| formula | space group | case | theory | result |
|---|---|---|---|---|
| SnSi3 | P3m1 | Ga substituting for Sn, 1 in 9 | PBE | unit-cell parameter a 4.022 Å; c-axis length 6.728 Å; mean dopant-site bond length (CN = 4) 2.412 Å; ΔV/V (per-atom volumes) -1.569 % |
| trigonal Hf2S2Se4Zr | No. 156 | arsenic dopant on a selenium site (site 3 of 4), sublattice concentration 1/16 | PBE+D3(BJ) | unit-cell parameter a 3.678 Å; c-axis length 17.75 Å; mean dopant-site bond length (CN = 3) 2.659 Å; ΔV/V (per-atom volumes) -1.166 % |
| CdHgZnS3 | P3m1 | Sb substituting for S (next to 1 Cd and 3 Zn), 8.33% Sb | PBE | unit-cell parameter a 4.120 Å; c-axis length 10.22 Å; mean dopant-site bond length (CN = 4) 2.678 Å; ΔV/V (per-atom volumes) 2.878 % |
| Hf3ZrO8 | Pmm2 | N substituting for O (site 3 of 6), 12.5% N | PBEsol | unit-cell parameter a 3.571 Å; lattice constant b 7.310 Å; c-axis length 5.106 Å; mean dopant-site bond length (CN = 2) 2.103 Å; ΔV/V (per-atom volumes) 1.085 % |
| tetragonal Co2O4Si | No. 141 | gallium dopant on a silicon site, sublattice concentration 1/4 | PBE | unit-cell parameter a 5.794 Å; c-axis length 8.201 Å; mean dopant-site bond length (CN = 4) 1.881 Å; ΔV/V (per-atom volumes) 1.954 % |
| trigonal Ir2Si2Zn | No. 164 | - | PBE | unit-cell parameter a 4.001 Å; c-axis length 5.493 Å |
| tetragonal CeCoFeGe2 | No. 119 | - | PBEsol | unit-cell parameter a 3.993 Å; c-axis length 9.868 Å; volumetric mass density 8.448 g/cc; avg. NN distance r_NN 2.472 Å; shortest interatomic contact 2.313 Å |
| Y2Sc3N5 | Immm | C substituting for N (site 1 of 3), 10% C | PBE | unit-cell parameter a 3.313 Å; lattice constant b 4.719 Å; c-axis length 16.64 Å; mean dopant-site bond length (CN = 6) 2.391 Å; ΔV/V (per-atom volumes) 1.080 % |